DFT results

formula & space group & system & method & remark & result \\
\hline
Fe4 O13 Sb5 & P$\bar{1}$ & on the lattice of Fe4As5O13 & vdW-DF2 & - & density of states within about 0.4 eV of the Fermi level 0.303 states/eV per atom; spin polarisation near the Fermi level -61.35 %; largest spin moment on one atom 3.921 μB \\
Mo2 Pt1 Re1 Se8 & P2/m & - & GFN1-xTB (tight binding) & doubtful: it relaxed to a cell whose proportions differ from the given one's by over 8% & density of states within about 0.4 eV of the Fermi level 0.962 states/eV per atom \\